Calculated properties

V2WS4Se2 (space group P3m1); rev-vdW-DF2; net spin moment 0.16 Bohr magnetons per atom
B20 CrGe, uniaxially strained by -1.5% along [111]; N12; net spin moment 0.33 Bohr magnetons per atom
Ho2CN2O2 (space group P-3m1), 10 GPa; TASK; net spin moment 1.14 Bohr magnetons per atom
cubic perovskite MnKCl3, ε_biax = -3% in the (111) plane; SCAN+rVV10; net spin moment 0.00 Bohr magnetons per atom
UFeSn (space group P-62m); TM (remark: doubtful); net spin moment 0.41 Bohr magnetons per atom
Al3RuCo4 (space group P4mm); MS1; net spin moment 0.74 Bohr magnetons per atom
Mn2TaS6 (space group C2/m), magnetic moments reversed on every other (010) plane; rev-vdW-DF2; net spin moment 0.00 Bohr magnetons per atom
Fe2RuBa3Se9 (space group P-3m1); OFR2; net spin moment 0.66 Bohr magnetons per atom
AlB2-type PuB2; LDA (VWN) (remark: not the ground state); net spin moment 1.27 Bohr magnetons per atom
NiPtFe4 (space group Cmmm), ε_biax = -1.6% in the (001) plane; PBEsol; net spin moment 1.85 Bohr magnetons per atom
RbFeO6I (space group P312), at 20 GPa; SCAN; net spin moment 0.22 Bohr magnetons per atom
IrCo7 (space group P4/mmm); PBEsol; net spin moment 1.59 Bohr magnetons per atom